Simulation summary

Calculations on the aqueous-phase deprotonation step [Ti(C2O4)(OH)2(H2O)2] → [Ti(C2O4)(OH)3(H2O)]⁻ + H⁺ (ligand, in any protonation state: oxalate) with DLPNO-CCSD(T)/CBS//B3LYP-D4 plus ωB97M-V/SMD solvation with no outer waters and a literature proton hydration energy (remark: the same calculation in ωB97M-V/SMD missed its lab check; the method's mean absolute error on like measurements is 4.4 log units) yield a dissociation constant (pKa, 25 °C) of 2.2.
Calculations on scission of surface-bound Mo(CO)(NO) into surface-bound Mo(CO) and NO on Mo(321) with r2SCAN+rVV10//rev-vdW-DF2 (remark: the same calculation in rev-vdW-DF2 missed its lab check) yield an activation energy from the adsorbed reactant of 0.63 eV.
With r2SCAN, we obtain for a Ga atom (neighbours O at 1.81, 1.82 and 1.85 Å; nearest metal Zn at 3.05 Å; 1.92 Å from the defect) at an O vacancy (charge +1; the missing O was bonded to 2 Ga and 2 Zn; nearest metals Ga at 1.7 Å, Ga at 1.9 Å, Zn at 2.5 Å, Zn at 3.3 Å and Zn at 3.7 Å) in low-density non-crystalline InGaZnO4 (mass density 5.24 g/cm³) (remark: a learned potential made the glass; this form is never the stable one in HSE06) a spin-up minus spin-down s-electron count in the atomic PAW sphere of 0.030 electrons, a p spin population ρp inside the atom's PAW sphere of 0.051 electrons and a local d spin magnetization in the PAW sphere of 0.015 electrons.
Calculations on Pb on Mg's site in MgO (Fm-3m) with HSE06 yield a closest lead–oxygen distance, charge state +2 of 2.12 Å, a Pb off-site displacement, q = +2 of 0.01 Å, a closest lead–oxygen distance, charge state +1 of 2.23 Å, a Pb off-site displacement, q = +1 of 0.00 Å, a closest lead–oxygen distance, charge state 0 of 2.32 Å and a Pb off-site displacement, q = 0 of 0.00 Å.
With ωB97M-V/SMD//B3LYP-D4 with 12 explicit outer waters and a learned potential's vibrations, we obtain for the aqueous conversion of [In(C2H3O2)(OH)(H2O)4]⁺ (octahedral, singlet, ligand bound by 1 carboxyl O) to [In(C2H3O2)(OH)(H2O)5]⁺ (pentagonal bipyramidal, singlet, ligand bound by 1 carboxyl O) (balanced by liquid water; ligand, in any protonation state: acetate) (remark: not checked against measurements; unsure by about 10 kJ/mol) a ΔG° at 25 °C of 22.0 kJ/mol.
Calculations on Zn on Si's site in zinc-blende GeSi (F-43m) (ordered model, charge -2, no free-carrier scattering, 1e20 defects/cm³) with PBEsol (partly with r2SCAN force constants) + T-matrix and Boltzmann transport (remark: the same calculation in r2SCAN missed its lab check on dopants that give free carriers; the real, disordered material conducts heat much less well) yield a reduction in lattice thermal conductivity at 300 K of 52 % and an extra thermal resistivity at T = 300 K of 9.9 m K/kW.
Calculations on the gas-phase dissociation InBr3(SMe2) → InBr2(SMe2) + Br with r2SCAN-D4//ωB97X-D3(BJ) (remark: not checked against measurements) yield a bond dissociation energy (BDE) at 0 K of 3.38 eV.
With ωB97M-V//ωB97X-D3(BJ), we obtain for the gas-phase fragmentation reaction [C2F5COF]⁺ → [CF3]⁺ + CF2CFO (parent molecule: pentafluoropropionyl fluoride) (remark: not checked against measurements) an E_diss at 0 K of 0.50 eV.
With LAK on r2SCAN geometries, we obtain for an O atom (bonded to 2 In and 2 Zn; to 1 In and 2 Zn without the defect; 3.39 Å from the defect) at interstitial H (charge +1; as a hydroxyl; nearest metals Zn at 2.3 Å, Zn at 2.3 Å, Zn at 2.7 Å, Zn at 2.7 Å and Ga at 2.8 Å) in amorphous oxide with a metal composition of In:Ga:Zn = 2:1:3 (remark: such values missed their lab check; a learned potential made the glass) a ¹⁷O C_Q of -2.00 MHz.
Calculations on the gas-phase ligand exchange Ni(tmeda)Cl2 + Si2H6 → NiH(tmeda)Cl + SiH3SiH2Cl (tmeda: tetramethylethylenediamine) with ωB97X-D3(BJ) yield an entropy of activation along the spin-triplet route from free reactants at 298 K (1 bar standard state) of -179.8 J/(mol K) and a ΔE_ZPE (triplet TS minus separated reactants) of 5.4 kJ/mol.
With DD-RSH-CAM, we obtain for chromium at the tungsten position in 2H-tungsten disulphide (remark: less sure for a partly filled d or f shell; a charge may not be stable; this method missed its lab check) a (−2/−1) CTL above the VBM of 1.56 eV and a (−2/−1) CTL below the CBM of 0.06 eV.
With scalar-relativistic CCSD(T), we obtain for a single gas-phase pair of neutral Kr and W atoms (lowest-energy electronic solution found, classical scattering integral over the repulsive part of the pair potential, energy as ECM) (remark: not checked against measurements) a diffusion cross section at 100 eV of 5.11 Å², a diffusion cross section at 300 eV of 3.23 Å² and a diffusion cross section at 1000 eV of 1.80 Å².
With r2SCAN+rVV10, we obtain for the reaction Mo(CO)6 → Mo(CO)5* + CO on NH2/OH/NH-terminated amorphous Si2N2O (1.7, 3.4 and 3.4 groups/nm², respectively) (in-plane cell area 1.18 nm²) (remark: its edge-sharing tetrahedra may be unusually reactive; one patch of a glass that a learned potential made; the slab has a lower form) an interatomic distance across the newly formed Mo–O bond in the relaxed product of 2.31 Å.
Calculations on hydrogen in an interstitial position complexed with a vacant oxygen site in c-indium(III) oxide (total magnetization (μB): 1 for q = +2, 0 for q = +1, metastable minimum for q = +1) with DD-r2SCAN (remark: one charge is never the lowest (negative U); the pair isn't bound at some charges) yield a total mass-weighted distortion ΔQ (+2/+1) of 3.03 amu^½ Å and a ΔR_max between charge states +2 and +1 of 0.17 Å.
Calculations on B on Si's site next to Te on Si's site in diamond cubic Si (Fd-3m) (charge 0, Cs but nearly C3v symmetry, local vibrational mode: the 2nd highest of 2) with r2SCAN yield a mode kinetic energy fraction on the defect B of 0.79, a fraction of the mode's kinetic energy on a Si atom 2.08 Å from the defect's B atom of 0.12, a greater of the fractional contributions to the mode kinetic energy from the 2 Si neighbours 2.07 Å away from the B of the defect of 0.04, a lesser of the fractional contributions to the mode kinetic energy from the 2 Si neighbours 2.07 Å away from the B of the defect of 0.04 and a tilt of the defect B atom's oscillation direction away from ⟨111⟩ of 20 °.
With transition-state theory on PBEsol, we obtain for an adsorbed Ru monomer on I-modified Rh(111) (¼ ML I) (remark: not checked against measurements; the adatom is metastable, as it's lower once it enters or rearranges the surface; functionals disagree on its spin; the added element's arrangement is assumed; the prefactor is assumed, and may be tenfold off) a hopping rate per path in the easiest direction at 25 °C of 1.3e+09 s⁻¹, a hopping rate per path in the easiest direction at 100 °C of 9.1e+09 s⁻¹, a hopping rate per path in the easiest direction at 250 °C of 8.9e+10 s⁻¹ and a hopping rate per path in the easiest direction at 400 °C of 3.3e+11 s⁻¹.
Calculations on the electron-induced heterolytic cleavage CF2BrI → CF2Br⁺ + I⁻ in the gas phase with ωB97M-V//ωB97X-D3(BJ) (remark: not checked against measurements) yield an Eth (thermochemical, 0 K) of 7.36 eV.
Calculations on the reaction SiH3N(CH3)2* → N(CH3)2* + SiH3* on Si-terminated tetragonal MoSi2(112) precovered with 12.1 O per nm² (1.24 nm² cell) with RPBE//rev-vdW-DF2 (remark: the layer has a lower arrangement that the search missed; the surface itself rearranges; may include a further rebuilding of the surface; any barrier to entering the layer is left out) yield an ETS − E(gas-phase reactant) of 1.23 eV.
Calculations on a C atom (bonded to 3 H and Si; one of 3 alike) of intact adsorbed SiMe3F on bare Ru(0001) surface (0.99 nm⁻² coverage) with r2SCAN ΔSCF on r2SCAN+rVV10 geometries (remark: its lab check passed, but had no case like this; at best metastable, as a reacted form is lower) yield a C 1s core-level binding energy (CLBE, Fermi-level reference, aligned to one measured peak) of 284.10 eV.
Calculations on a C atom (bonded to 3 H and N; one of 3 alike) of intact adsorbed Hf(NEtMe)4 on hydroxylated m-HfO2(-111) slab with 2.3 singly coordinated and 2.3 bridge-bonded OH groups per nm² of surface (0.76 nm⁻² coverage) with r2SCAN+rVV10 yield a minimum bond distance r_min(C–H) of 1.08 Å, a maximum C–H bond length of 1.10 Å, a r(C-N) of 1.46 Å and a z coordinate relative to the highest non-hydrogen atom of the slab without adsorbate of 3.9 Å.
Calculations on regular network Al-O bond near the interface of a-InGaZn4O7 with an a-Al2O3 overlayer (1.3 Å into the amorphous Al2O3 from interface 2, total charge 0, reaction: among the atoms of Al-O + HF, a step that breaks Ga-O, In-O, Zn-F, Zn-O, O-Al, O-H, Al-O and Al-O and forms In-O, Zn-O, O-Al, O-H, O-Al, Al-O, Al-F and Al-F) with r2SCAN+rVV10 (remark: one path at one site in one model; not checked against measurements) yield a reaction energy of 0.40 eV.
Calculations on CH3NC(CH3)NC on the mixed aluminum/nickel-terminated NiAl (110) surface with rev-vdW-DF2 (remark: this method missed its lab check) yield a formation energy taking CH4(g), NH3(g) and H2(g) as reference states of 4.82 eV.
Calculations on the gas-phase reaction [Zr(OiPr)4]2 → 2 Zr(OiPr)4 with ωB97M-V//PBE0-D3(BJ) (remark: not checked against measurements) yield a Δ_dissH(298 K) of 164.3 kJ/mol, a Gibbs free energy of reaction at 298 K and 1 bar of 77 kJ/mol, a Gibbs free energy of reaction at 500 K and 1 bar of 19 kJ/mol and a Gibbs free energy of reaction at 700 K and 1 bar of -38 kJ/mol.
With ωB97M-V//r2SCAN+rVV10, we obtain for iPrOH adsorbed on diamond(100)-(2×1), with one H on each dimer atom (intact molecule, surface coverage 0.99 nm^-2) (remark: not checked against measurements) an E_ads (negative for stable adsorption) of -0.36 eV.
Calculations on a vacant hafnium site in HfSiO4 (hafnium orthosilicate) (I41/amd) (charge +2, spin 1, about C2 symmetry, nucleus: Si with 4 O at 1.60 to 1.70 Å, 1.7 Å from the atom with the most spin, mean of 2 alike) with HSE06 (remark: the state is in doubt) yield a local spin population from Voronoi analysis of -0.005 electrons, a site-projected net spin of s character (PAW sphere) of -0.004 electrons, a p contribution to the site's PAW-sphere spin magnetisation of -0.009 electrons and a d-projected spin magnetization within the atom's PAW sphere of 0.002 electrons.
Calculations on the loss of H⁺ from [PtCl(H2O)3]⁺ to give [PtCl(OH)(H2O)2] in water with LC-ωPBE-D3(BJ)/SMD//B3LYP-D4 with no outer waters and a literature proton hydration energy (remark: the same calculation in ωB97M-V/SMD missed its lab check; the method's mean absolute error on like measurements is 4.1 log units) yield a dissociation constant (pKa, 25 °C) of 2.3.
With RPBE, we obtain for a single F adatom on Al(111) (remark: not checked against measurements) an adsorption energy referenced to the isolated gas-phase atom (negative if bound) of -4.950 eV.
Calculations on an N atom (bonded to 2 C and Si, and to Al of the surface) of intact adsorbed SiH(NMe2)3 on amorphous Al2O3 with 7.2 F per nm² (coverage 0.90 per nm²) with r2SCAN ΔSCF on r2SCAN+rVV10 geometries (remark: not checked against measurements; one small patch, and a learned potential made the glass; the surface is metastable, as it has a lower form) yield a shift in nitrogen 1s binding energy from that of nitrogen bonded to 2 C and Si in tris(dimethylamino)silane vapour of 2.23 eV, an initial-state contribution to the N 1s core-level shift relative to N bonded to 2 C and Si in gas-phase SiH(NMe2)3 of 3.19 eV and a final-state (screening) part of the N 1s shift (relative to N bonded to 2 C and Si in gaseous SiH(NMe2)3) of -0.96 eV.
With HSE06, we obtain for aluminum at the lithium position in rhombohedral LN (R3c) a zero-phonon line for hole capture in charge state +1 of 4.59 eV, a Franck–Condon relaxation energy on hole trapping by the +1 charge state of 0.74 eV, a mean energy of the phonons coupled to hole capture by a centre of charge +1 of 88 meV, a lower bound to the Huang-Rhys S factor for hole capture at a centre in charge state +1 of 8.4, a classical barrier for nonradiative hole capture in charge state +1 of 5.02 eV and a luminescence peak if a centre of charge +1 captures a hole radiatively of 3.85 eV.
Calculations on gaseous AsMe2(OMe) with PBE0-D3(BJ) yield a molecular dipole of 0.92 D, an orbital energy of the HOMO of -6.66 eV, a calculated E_gap (HOMO-LUMO) of 6.51 eV, a vibrational zero-point energy of 303.2 kJ/mol, a standard molar entropy S°_m(298 K) of 380 J/(mol K) and a harmonic wavenumber of the strongest infrared band of 1114 cm⁻¹.
Calculations on the reaction SiHOC(CH3)(CHC(CH3)(O))* → SiOC(CH3)(CHC(CH3)(O))* + H* on Cu(111) with harmonic transition-state theory on rev-vdW-DF2 (remark: this method missed its lab check on barriers) yield a log10 k_fwd (s⁻¹) at 200 °C of 7.7, a log10 k_fwd (s⁻¹) at 300 °C of 8.7, a log10 k_fwd (s⁻¹) at 400 °C of 9.4 and a 300 °C reverse rate constant per site at unit coverages, log10(k/s⁻¹) of 9.9.
Calculations on the gas-phase electron-impact dissociative ionization MoF5(NH2) + e⁻ → F⁺ + MoF4(NH2) + 2e⁻ with B2GP-PLYP-D3(BJ)//ωB97X-D3(BJ) (remark: not checked against measurements) yield an Eth (thermochemical, 0 K) of 20.65 eV.